We ran SevenNet-0 (machine-learned potential) on AcCN2F (P21/m) (remark: without LO-TO splitting) and found that its highest phonon wavenumber at q = 0 (without LO–TO splitting) is 1909 cm⁻¹.

When Ni3PdCo4 (#12) is calculated with EAM (force field) (remark: without LO-TO splitting), the highest phonon wavenumber at q = 0 (without LO–TO splitting) is 303 cm⁻¹.

We ran GGA-PBEsol on CoVS3 (P21/m) (remark: without LO-TO splitting) and found that its highest phonon wavenumber at q = 0 (without LO–TO splitting) is 446 cm⁻¹.

When Sn2Ag3Ni3 (#166) is calculated with MACE-MPA-0 (machine-learned potential) (remark: without LO-TO splitting), the highest phonon wavenumber at q = 0 (without LO–TO splitting) is 211 cm⁻¹.

When PdNb2Zr2 (#139) is calculated with GGA-PBEsol (remark: without LO-TO splitting), the highest phonon wavenumber at q = 0 (without LO–TO splitting) is 235 cm⁻¹.

When CuPdHf (#107) is calculated with PET-OMat-S (machine-learned potential) (remark: without LO-TO splitting), the highest phonon wavenumber at q = 0 (without LO–TO splitting) is 186 cm⁻¹.

When AuPd2Zr2 (#63) is calculated with GGA-PBEsol (remark: without LO-TO splitting), the highest phonon wavenumber at q = 0 (without LO–TO splitting) is 214 cm⁻¹.

When ZrRuPdGa (I-4m2) is calculated with PET-OMat-S (machine-learned potential) (remark: without LO-TO splitting), the highest phonon wavenumber at q = 0 (without LO–TO splitting) is 213 cm⁻¹.